First-principles data

With PET-OMat-S (machine-learned potential), we obtain for Pt<sub>3</sub>Co (No. 47) an arithmetic mean of the Voigt and Reuss shear moduli of 75.09 GPa, an E<sub>VRH</sub> of 201.6 GPa and a VRH Poisson's ratio of 0.343. With HSE06 hybrid DFT, we obtain for the point defect Sb<sub>Pt</sub> (site 1 of 2) in Pt<sub>2</sub>Sn<sub>2</sub>TiSe<sub>10</sub> (No. 156) (1 out of 6) (remark: doubtful: it includes the strain energy of another functional's geometry) a substitutional energy of 1.22 eV. With r2SCAN meta-GGA, we obtain for Mo<sub>2</sub>Si<sub>3</sub>C<sub>5</sub> (No. 44) a heat of formation of 0.25 eV/atom. With HSE06 hybrid DFT, we obtain for Ag substituting for Pt in PtCu3 (Pm-3m) (1 in 8) a density of states N(E) averaged over approximately E<sub>F</sub> ± 0.4 eV of 0.228 states/eV per atom.